Crystal & Symmetry & Method & Layer thickness d (between outermost atomic centres) [angstrom] & Repeat distance per layer in the bulk [angstrom] & Shortest interlayer contact [angstrom] \\
\hline
Y3MgC3 & Pmma & r2SCAN+rVV10 & 10.52 & 10.64 & 3.53 \\